Simulation summary

[Boltzmann equation in PET-MAD, on a structure that the potential relaxed and DFT didn't] O₆Pt₂Ti (P4₂/mnm), temperature: 300, grain: 50: average κL at 300 K (MLIP, BTE) = 29.47 W/(m·K), κph at 300 K along the most thermally conductive direction, from the BTE using a machine learning potential (MLP) = 34.06 W/(m·K), smallest principal value of the MLIP-based BTE lattice thermal conductivity tensor at 300 K = 27.18 W/(m·K), max/min LTC anisotropy at 300 K (MLIP-BTE) = 1.25, average isotopically pure lattice thermal conductivity at 300 K (BTE, machine-learning potential) = 29.74 W/(m·K), MLIP-BTE average phonon linewidth normalized by frequency at 300 K = 0.77 %
[HSE06] Li5Nb5Rh5Tl2In3 (C2): computed smallest direct gap = 1.35 eV, computed band gap with SOC = 1.12 eV
[r²SCAN] ordered Hf₀.₅Zr₀.₅N (R-3m): ρ(300 K) for 8 nm × 8 nm wire from r2SCAN = 26.7 μΩ-cm
[r²SCAN+rVV10] Ga₂Te₅ (I4/m): rigidity modulus = 21 GPa, tensile modulus = 49 GPa
[HSE06] Al₆OsRu (Cmmm): computed bandgap energy = 0.63 eV
[r²SCAN+rVV10] BeInAsTe (R3m): computed bandgap energy = 1.29 eV
[r²SCAN] F₆Li₂Sn (P-31m): E_form = -2.99 eV per atom
[PBEsol] O₄TaTi (Cmm2), (010) facet: electron work function = 4.32 eV
[r²SCAN] O₄SnW (I4₁/a), (101) facet: E_surf = 0.08 J/m^2
[Boltzmann equation in PET-MAD, on a structure that the potential relaxed and DFT didn't] B₂BeC₂ (Pmmn), temperature: 300: average κL at 300 K (MLIP, BTE) = 139.24 W/(m·K), κph at 300 K along the most thermally conductive direction, from the BTE using a machine learning potential (MLP) = 196.77 W/(m·K), smallest principal value of the MLIP-based BTE lattice thermal conductivity tensor at 300 K = 48.45 W/(m·K), max/min LTC anisotropy at 300 K (MLIP-BTE) = 4.06, average isotopically pure lattice thermal conductivity at 300 K (BTE, machine-learning potential) = 148.20 W/(m·K), MLIP-BTE average phonon linewidth normalized by frequency at 300 K = 0.41 %
[r²SCAN+U] delafossite CuO₂Rh, (01-12) facet: E_surf = 1.18 J/m^2
[r²SCAN] AsHLaPSi (Pca2₁), temperature: 300: lattice thermal conductivity along the most conductive direction at 300 K (BTE, r2SCAN) = 10.11 W/(m·K), direction-averaged phonon thermal conductivity of the isotopically pure crystal at 300 K from the Boltzmann transport equation with r2SCAN = 7.28 W/(m·K), proportion of heat-carrying phonon scattering due to four-phonon interactions in an r2SCAN BTE calculation at 300 K = 6.7 %, phonon MFP at 50% of cumulative κL at 300 K from the Boltzmann transport equation with r2SCAN = 38.7 nm, lattice thermal conductivity along the a axis at 300 K from the Boltzmann transport equation with r2SCAN = 7.12 W/(m·K), lattice thermal conductivity along the b axis at 300 K (BTE, r2SCAN) = 4.38 W/(m·K)